{"formula": "A15 Mo3Sn", "case": "(310) surface plane", "xc": "r2SCAN", "γ_surf [J/m^2]": 2.3}
{"formula": "cubic Mg3Ru2", "sg": "P4132, no. 213", "case": "(221) surface plane", "xc": "r2SCAN", "γ_surf [J/m^2]": 1.6}
{"formula": "orthorhombic Sc2Zn", "sg": "Cmcm, no. 63", "case": "(131) surface plane", "xc": "r2SCAN", "γ_surf [J/m^2]": 1.4}
{"formula": "rhombohedral Al2O3 (alumina)", "sg": "R-3, no. 148", "case": "(12-32) surface plane", "xc": "r2SCAN", "γ_surf [J/m^2]": 1.7, "measured": "Al2O3 (phase not stated): mean surface energy = 0.905 J/m² (face)"}
{"formula": "hexagonal Ca2ZnGe3", "sg": "P63/mmc, no. 194", "case": "(0001) surface plane", "xc": "r2SCAN", "γ_surf [J/m^2]": 1.1}
{"formula": "tetragonal LaPd2Sb2", "sg": "P4/nmm, no. 129", "case": "(100) surface plane", "xc": "r2SCAN", "γ_surf [J/m^2]": 0.8}
{"formula": "tetragonal Zr4MnCu", "sg": "I422, no. 97", "case": "(321) surface plane", "xc": "r2SCAN", "γ_surf [J/m^2]": 1.8}
{"formula": "tetragonal Mg4HgS5", "sg": "I4/m, no. 87", "case": "(130) surface plane", "xc": "r2SCAN", "γ_surf [J/m^2]": 0.4}
{"formula": "orthorhombic Hg2ZnTeS2", "sg": "Cmc21, no. 36", "case": "(010) surface plane", "xc": "r2SCAN+rVV10", "γ_surf [J/m^2]": 0.3}
{"formula": "cubic WMo3", "sg": "Fm-3m, no. 225", "case": "(211) surface plane", "xc": "r2SCAN", "γ_surf [J/m^2]": 3.3}
{"formula": "monoclinic RbLiZn3O4", "sg": "Cm, no. 8", "case": "(100) surface plane", "xc": "r2SCAN", "remark": "may be polar", "γ_surf [J/m^2]": 0.7}
{"formula": "tetragonal LiBaN", "sg": "P42/mmc, no. 131", "case": "(101) surface plane", "xc": "r2SCAN", "γ_surf [J/m^2]": 0.6}
{"formula": "tetragonal Sr2RuNbO6", "sg": "I4/m, no. 87", "case": "(001) surface plane", "xc": "r2SCAN", "remark": "perhaps lowered by a distortion", "γ_surf [J/m^2]": 1.4}
{"formula": "orthorhombic AsCl3 (arsenic trichloride)", "sg": "P212121, no. 19", "case": "(010) surface plane", "xc": "r2SCAN+rVV10", "γ_surf [J/m^2]": 0.1}
{"formula": "orthorhombic NbSi", "sg": "Pnma, no. 62", "case": "(211) surface plane", "xc": "r2SCAN", "γ_surf [J/m^2]": 1.6}
{"formula": "tetragonal Mn3Co4Al", "sg": "I4/mmm, no. 139", "case": "(314) surface plane", "xc": "r2SCAN", "γ_surf [J/m^2]": 2.6}
{"formula": "ZrTi2Al5", "sg": "I4/mmm", "case": "(100) surface", "xc": "r2SCAN", "γ_surf [J/m^2]": 1.8}
{"formula": "tetragonal Zr4TaAl3", "sg": "I4/mcm, no. 140", "case": "(310) surface plane", "xc": "r2SCAN", "γ_surf [J/m^2]": 2.0}
{"formula": "tetragonal Os2Ge3", "sg": "P-4c2, no. 116", "case": "(113) surface plane", "xc": "r2SCAN", "remark": "may be polar", "γ_surf [J/m^2]": 1.9}
{"formula": "monoclinic PON9", "sg": "P21/c, no. 14", "case": "(12-1) surface plane", "xc": "r2SCAN+rVV10", "γ_surf [J/m^2]": 0.2}
{"formula": "monoclinic CsLiZn3O4", "sg": "Cm, no. 8", "case": "(010) surface plane", "xc": "r2SCAN", "γ_surf [J/m^2]": 0.8}
{"formula": "weberite-type Na2Te2O7", "case": "(001) surface plane", "xc": "r2SCAN", "remark": "may be polar", "γ_surf [J/m^2]": 1.1}
{"formula": "orthorhombic ScNi4Si", "sg": "Cmmm, no. 65", "case": "(001) surface plane, no spin", "xc": "r2SCAN", "γ_surf [J/m^2]": 2.2}
{"formula": "GeSi7", "sg": "P-43m", "case": "(100) surface", "xc": "r2SCAN", "remark": "may be polar", "γ_surf [J/m^2]": 1.4}
{"formula": "orthorhombic Y2Se3 (yttrium(III) selenide)", "sg": "Fddd, no. 70", "case": "(001) surface plane", "xc": "r2SCAN", "γ_surf [J/m^2]": 0.5}
{"formula": "monoclinic PtIn", "sg": "C2/m, no. 12", "case": "(10-1) surface plane", "xc": "r2SCAN", "γ_surf [J/m^2]": 1.2}
{"formula": "hexagonal SrPt2B", "sg": "P6222, no. 180", "case": "(11-22) surface plane", "xc": "r2SCAN", "γ_surf [J/m^2]": 1.1}
{"formula": "Hf3Se4", "sg": "P63/m", "case": "(21-30) surface", "xc": "r2SCAN", "γ_surf [J/m^2]": 0.8}
{"formula": "Ti5Co", "sg": "Cmcm", "case": "(023) surface, no spin", "xc": "r2SCAN", "γ_surf [J/m^2]": 2.0}
{"formula": "monoclinic Cd2Pb2Sb3P", "sg": "C2, no. 5", "case": "(110) surface plane", "xc": "r2SCAN+rVV10", "γ_surf [J/m^2]": 0.5}
{"formula": "orthorhombic PbUO2(SeO3)2", "sg": "Pmc21, no. 26", "case": "(210) surface plane", "xc": "r2SCAN", "remark": "perhaps lowered by a distortion", "γ_surf [J/m^2]": 0.3}
{"formula": "Ni2In-type MnNiGe", "case": "(10-12) surface plane", "xc": "r2SCAN", "γ_surf [J/m^2]": 1.2}